First-principles data

PuCrS3 (#62)
functional: DFT (r2SCAN)
volume: 19 Å³/atom

Cs2CuInCl6 (Fm-3m)
functional: r²SCAN+rVV10
energy of formation: -1.7 eV/atom

Zr2BS MAX phase, nonmagnetic calculation
functional: DFT (r2SCAN)
energy of formation: -1.4 eV/atom

Zr5CSb3 (#193)
functional: DFT (r2SCAN)
net moment: 0.0 μB/atom

γ-silver(I) iodide
functional: DFT (r2SCAN)
net moment: 0.0 μB/atom

Mg2PbI6 (#148)
functional: vdW-DF-cx
net moment: 0.0 μB/atom

Ru4Mo2HoGe2 (#123)
functional: DFT (PBE)
remark: 4f moments left out
net moment: 0.0 μB/atom

Al2LuLaO6 (#155)
functional: DFT (r2SCAN)
density: 7.37 g/cm³
energy above competing phases: 62 meV/atom
cohesive energy: 6.80 eV/atom